{"formula": "Cs2MnF5", "sg": "P4/mmm", "xc": "r²SCAN+U", "bulk modulus [GPa]": 23}